Q: What does r2SCAN give for Gd3BO3S3 (P-1, no. 2) (remark: the magnetic order is undecided)?
A: The largest atomic moment is 6.92 μB, the magnetisation is 0.00 T and the lead of parallel spins over the best other order is -2 meV per magnetic atom.

Task: estimate the r2SCAN result for Fe3Pt4Al (Pmmm).
Answer: largest atomic moment 3.29 μB, magnetisation 1.11 T, size of the spin polarisation at Fermi level 57 % and lead of parallel spins over the best other order 20.9 meV per magnetic atom